| crystal | symmetry | case | method | remark | result |
|---|---|---|---|---|---|
| RbTlBa2Br6 | R3 | using the KTlBa2Br6 cell parameters | r2SCAN meta-GGA | without LO-TO splitting | ω_max(Γ) 135 1/cm |
| Fe2Ga2S5 | P-3m1 | - | rVV10 | not the ground state | net spin moment 0.8 μB/atom |